Q: What does r2SCAN + T-matrix and Boltzmann transport give for Si-site Hf (HfSi) in 4H-SiC (polytype 4H, Si_k site, neutral charge state, directional average) (remark: this method missed its lab check)?
A: The κ$_{lat}$(300 K) at a defect concentration of 1×10¹⁷ cm⁻³ is 422 W/(m·K), the phononic thermal conductivity at room temperature with 1 × 10¹⁸ defects per cubic centimeter is 387 W/(m·K), the k$_{L}$ (300 K, defect conc. 1e19 cm⁻³) is 289 W/(m·K) and the κ$_{ph}$ (T = 300 K, N$_{def}$ = 1 × 10²⁰ cm⁻³) is 134 W/(m·K).